Computed values

hydroxylated α-cristobalite SiO$_{2}$(101) (single silanols, 4.9 OH/nm²), Si atom (in ClH2OSi; bonded to H, O and Cl, and to O of the surface) of the adsorbed product of the step O-SiHCl2* + H2O → O-SiHCl(OH)* + HCl (earlier: SiHCl3 binds at O-H and loses Cl as HCl), coverage 0.61 per nm² | PBEsol ΔSCF on r2SCAN+rVV10 geometries (remark: not checked against measurements; the product may have lower forms) | core-level Si 2p3/2 binding-energy shift (relative to Si bonded to H and 3 Cl in gaseous SiHCl3) -1.07 eV